Simulation summary

We ran HSE on Ta6WSi [Pm-3] and found that its ΔHf is -0.19 eV atom⁻¹.